wurtzite Zn0.67Mg0.33O with Ca on 16.7% of the cation sites (stress-free, one quasi-random Zn24Mg16Ca8O48 cell) was studied in HSE06 hybrid DFT (remark: not checked against measurements), where its lattice constant a equals 3.352 Å and its lattice constant c equals 5.200 Å.
an N vacancy with added Cl near the Al2SiO5/GaN(0001) interface (d = 1.5 Å into GaN, interface 1: Ga-polar GaN(0001)/Al2SiO5) was studied in HSE06 hybrid DFT (remark: one site in one model; the defect moves or rebonds away from this site; includes a wider rearrangement of the stack; not checked against measurements), where its binding energy (positive if bound) relative to a free Cl atom (charge +2 before and after) equals 1.95 eV, its binding energy (positive if bound) relative to a free Cl atom (Fermi level at the VBM of GaN) equals -0.73 eV and its binding energy (positive if bound) relative to a free Cl atom (Fermi level at mid-gap of GaN) equals 0.87 eV.
a Si monovacancy near the interface between Si3N4 and Si(111) (1.7 Å on the Si side of interface 1, site bonded to 4 Si atoms) was studied in HSE06 hybrid DFT (remark: one site in one model), where its net spin moment (charge state -1) equals 1 μB, its shortest distance across the vacancy, Si-Si (charge state -1) equals 2.59 Å and its largest Hirshfeld spin of one atom, on Si (charge state -1) equals 0.45 μB.
Within HSE06 on r²SCAN geometries, an In atom (bonded to 6 O; 3.53 Å from the defect) (the higher in coupling of 2 such) at an O vacancy with one H 2.7 Å away (charge -1; as H on metal; the missing O was bonded to 1 In, 1 Ga and 1 Zn; the metals nearest to the vacant site are In at 1.3 Å, Ga at 1.6 Å, Zn at 2.7 Å, In at 3.1 Å and Ga at 3.4 Å) in amorphous phase of InGaZnO4 (270 K/ps quench) (remark: such values missed their lab check, which had only other elements; a learned potential made the glass; metals trap two of the electrons, and in HSE06 such forms are almost never as stable as charge +1; the sign means little, as η is near 1) is found to have a quadrupole coupling C_Q of ¹¹⁵In of -201 MHz.
A Ga atom (neighbours O at 1.83, 1.84 and 1.86 Å; H at 1.63 Å; nearest metal Ga at 2.84 Å; 1.63 Å from the defect) at an O vacancy holding one H (charge +1; as H on metal; the missing O was bonded to 2 In and 2 Ga; nearest metals Ga at 1.9 Å, In at 2.1 Å, In at 2.3 Å, Ga at 2.5 Å and Ga at 3.7 Å) in a-In-Ga-O (cation ratio In:Ga = 1:2) was studied in r2SCAN meta-GGA (remark: not checked against measurements; a learned potential made the glass; the structure isn't a minimum in HSE06; without the cell's charged background, about 0.2 eV higher per unit of positive charge; with the core hole its sign may differ), where its initial-state Ga 1s binding-energy shift (relative to its element's mean in the defect-free film) equals 0.43 eV and its initial-state Ga 1s binding-energy shift (relative to the same atom without the defect) equals 0.17 eV.
Within harmonic transition-state theory on r²SCAN+rVV10//rev-vdW-DF2, the decomposition of adsorbed Ru(CO)4 to adsorbed Ru(CO)3 and CO over the ruthenium (0001) surface with 3.9 preadsorbed CO per square nanometer (cell cross-section 1.02 nm^2) (remark: the same calculation in rev-vdW-DF2 missed its lab check on clean surfaces' barriers; a ligand is bound by another atom than usual; an adsorbed state may be short-lived; the barrier may be far too high, as the top wasn't joined to the reactant; no saddle, as the path falls straight to the products; may be too fast, as any rise to the separated fragments isn't counted) is found to have a log10 of the forward rate constant in s⁻¹ (200 °C) of 9.1, a log10 of the forward rate constant in s⁻¹ (300 °C) of 10.0 and a log10 of the forward rate constant in s⁻¹ (400 °C) of 10.6.
AuSn (No. 194) (in the NiAs structure) was studied in r2SCAN meta-GGA, where its Bader charge of Sn (on the site beside 6 Au) equals 0.69 e and its Bader charge of Au (on the site beside 2 Au and 6 Sn) equals -0.69 e.
Within RPBE at r²SCAN's lattice, the Al–N complex (Al(Ga)–N(i)) in wurtzite GaN (charge +1, Cs symmetry, local vibrational mode: the 2nd highest of 6, mainly a stretch of N-Al) (remark: may lie within the host's longitudinal optical band) is found to have a harmonic wavenumber of 764 cm-1.
An O atom (bonded to 3 In and 1 Zn; to 2 In, 1 Ga and 1 Zn without the defect; 2.14 Å from the defect) at an O vacancy holding one H (charge +1; as H on metal; the missing O was bonded to 3 In and 1 Zn; nearest metals In at 1.8 Å, Zn at 2.0 Å, In at 2.2 Å, Ga at 3.5 Å and Zn at 3.7 Å) in amorphous In-Ga-Zn oxide (In:Ga:Zn = 2:1:2) was studied in HSE06 on r²SCAN geometries (remark: such values missed their lab check; a learned potential made the glass; includes a lasting rearrangement of the glass), where its quadrupole coupling C_Q of ¹⁷O equals 2.20 MHz.
amorphous Y2Si2O7 with one added La atom (charge state +3, averaged over cells) was studied in HSE06 on r²SCAN geometries (remark: not checked against measurements; a learned potential made the glass; a lower path may be missing), where its barrier to migrate 10 Å from its lowest site equals 3.95 eV.
the reaction HI* → H* + I* on Si-terminated Mo5Si3(110) was studied in harmonic transition-state theory on RPBE//rev-vdW-DF2, where its log10 of the backward rate constant in s⁻¹ (300 °C, per site at unit coverages) equals -4.7 and its log10 of the reaction probability per collision from the gas (300 °C) equals -4.6.
the Si-C bond of Si(OH)3-CH2F cleaved by water in aqueous solution (a cluster model of an as-made or plasma-treated low-k film) (3 additional explicit water molecules, pure water, associative mechanism) was studied in PBE0-D3(BJ)/SMD//B3LYP-D4 (remark: this method missed its lab check; in ωB97M-V/SMD it lies below a neighboring minimum, so is no barrier from that side), where its Gibbs energy of the first transition state relative to the separated reactants (Si-O forms and 2 H transfers, 25 °C) equals 77.7 kJ/mol.
Within rev-vdW-DF2, the band of the O-H stretch of weakly hydrogen-bonded OH bonded to Si (one mode per cell) at the reacting site after the step O-H* + (O)2Hf(C5H5)(NMe2)* → (O)3Hf(C5H5)* + HNMe2 (earlier: HfCp(NMe2)3 binds at O-H and loses NMe2 as HNMe2, then the grafted group loses NMe2 as HNMe2 to another O-H) on amorphous SiO2 surface carrying 4.1 × 10¹⁴ OH/cm² (supercell cross-section 1.5 nm²) (remark: one small patch, and a learned potential made the glass; the product may have lower forms) is found to have a mean length of the stretching bonds of 0.973 Å.
Within HSE06 on r²SCAN geometries, an In atom (neighbours O at 2.15, 2.16, 2.16, 2.19 and 2.21 Å; nearest metal In at 3.25 Å; 4.23 Å from the defect) at an O vacancy holding one H (charge 0; as H on metal; the missing O was bonded to 2 In and 2 Zn; nearest metals Zn at 2.0 Å, In at 2.1 Å, In at 2.1 Å, Zn at 3.2 Å and Zn at 3.5 Å) in a-In–Ga–Zn–O with cation ratio In:Ga:Zn = 5:1:3 (remark: not checked against measurements; a learned potential made the glass; it may ionize in a larger cell; this method's Ga and In couplings were 30 to 70% too small in two measured radicals; the isotropic part lacks core polarization; this form is never the stable one in HSE06) is found to have an isotropic ¹¹⁵In hyperfine coupling of 47.8 MHz, a principal ¹¹⁵In hyperfine value (smallest in size) of 47.5 MHz, a principal ¹¹⁵In hyperfine value (middle in size) of 47.7 MHz and a principal ¹¹⁵In hyperfine value (largest in size) of 48.1 MHz.
A Cd atom occupying a N lattice site (Cd(N)) in NbN (No. 187) was studied in r2SCAN meta-GGA (remark: a structure wasn't relaxed in its final electronic state), where its Bader charge of Cd equals -0.55 e, its magnetic moment of Cd equals 0.26 μB, its relaxation volume equals 18.6 Å³, its shortest Cd-Nb distance equals 2.43 Å and its shortest Cd-N distance equals 2.93 Å.
Within PBE0-D3(BJ) on r²SCAN+rVV10 geometries, the reaction Si-O + NH3 → Si-NH2 + H-O of one molecule with one Si-O bond in Y2Si2O7 with an amorphous structure (for cleavage of one typical Si–O bond of length 1.64 Å, Si center bound to 4 O, departing O bound to 2 Si and 1 Y, angles at O of 101° and 121° to the bond) (remark: a learned potential made the glass) is found to have a computed gap of the cell at Γ (before the molecule comes) of 6.71 eV, a computed gap of the cell at Γ (with the molecule beside it, before it reacts) of 6.72 eV and a computed gap of the cell at Γ (in the product) of 6.57 eV.